Computed values

tetragonal CaHfNi2C2 (#115), -3% biaxial strain in (001), no Poisson relaxation
functional: AM05
theoretical energy gap: 0.00 eV